Calculated properties

compound, symmetry, system, method, surface energy per unit area [J m⁻²]
rhombohedral Na2NbO6Ta, "R-3, No. 148", "(11-20)-oriented surface, film thickness 5.5 Å", MACE-MPA-0 (machine-learned potential), 0.70
B33 HfNi, "Cmcm, No. 63", "(001)-oriented surface, film thickness 10.2 Å", DFT-PBE, 1.98
orthorhombic ordered Hf0.4Ti0.6N, "Immm, No. 71", "(001)-oriented surface, film thickness 15.3 Å", PET-OMAD-S (machine-learned potential), 2.81
hexagonal MoN2Ti, "P-6m2, No. 187", "(11-20)-oriented surface, film thickness 4.3 Å", SevenNet-l3i5 (machine-learned potential), 2.18
hexagonal MoN2V, "P-6m2, No. 187", "(11-20)-oriented surface, film thickness 5.6 Å", DFT-PBEsol, 2.64
chalcopyrite In0.5Ga0.5P, -, "(110)-oriented surface, film thickness 6.0 Å", PET-OMat-S (machine-learned potential), 0.68
δ′-niobium nitride, -, "(10-10)-oriented surface, film thickness 5.0 Å", DFT-PBEsol, 2.28
orthorhombic CHf4N, "Cmmm, No. 65", "(010)-oriented surface, film thickness 15.2 Å", DFT-PBE, 2.10